Computed values

AMSET (r²SCAN's bands fitted to HSE06's, with spin-orbit coupling) gives GaHKSb [Pmn2<sub>1</sub>] (temperature: 300, bands: hse06, carriers: electrons, doping: 19) a Seebeck coefficient with 10¹⁹ electrons per cm³ at 300 K by AMSET of -201 μV/K.

AMSET (r²SCAN's bands fitted to HSE06's, with spin-orbit coupling) predicts that Ga9As7S2Cl2 [Imm2] (temperature: 300, bands: hse06, carriers: electrons, doping: 19) has a Seebeck coefficient with 10¹⁹ electrons per cm³ at 300 K by AMSET of -109 μV/K.

AMSET (r²SCAN's bands fitted to HSE06's, with spin-orbit coupling) gives Al<sub>2</sub>Te<sub>6</sub>Zn<sub>3</sub> [R3] a Seebeck coefficient with 10¹⁹ electrons per cm³ at 300 K by AMSET of -419 μV/K, a rate at which polar phonons scatter electrons in the pure crystal at 300 K of 47.8 per ps and a share of polar phonons in the pure crystal's scattering of electrons at 300 K of 84 %.

AMSET in r²SCAN with spin-orbit coupling gives spinel cadmium orthosilicate (temperature: 300, carriers: electrons, doping: 19) a Seebeck coefficient with 10¹⁹ electrons per cm³ at 300 K by AMSET of -133 μV/K.

AMSET in r²SCAN with spin-orbit coupling predicts that half-Heusler BiNiSc [F-43m] (temperature: 300, carriers: electrons, doping: 19) has a Seebeck coefficient with 10¹⁹ electrons per cm³ at 300 K by AMSET of -426 μV/K.

AMSET in r²SCAN with spin-orbit coupling predicts that cubic perovskite potassium tantalate (temperature: 300, carriers: electrons, doping: 19) has a Seebeck coefficient with 10¹⁹ electrons per cm³ at 300 K by AMSET of -207 μV/K.

AMSET (r²SCAN's bands fitted to HSE06's, with spin-orbit coupling) predicts that Tl3SCl [C2/m] has a Seebeck coefficient with 10¹⁹ electrons per cm³ at 300 K by AMSET of -269 μV/K, a rate at which polar phonons scatter electrons in the pure crystal at 300 K of 129.6 per ps and a share of polar phonons in the pure crystal's scattering of electrons at 300 K of 94 %.

AMSET (r²SCAN's bands fitted to HSE06's, with spin-orbit coupling) predicts that ringwoodite (magnesium orthosilicate) (temperature: 300, bands: hse06, carriers: electrons, doping: 19) has a Seebeck coefficient with 10¹⁹ electrons per cm³ at 300 K by AMSET of -160 μV/K, a peak power factor with electrons at 300 K by AMSET of 3.9 μW/(cm K²) and a peak figure of merit with electrons at 300 K for an assumed lattice of 0.11.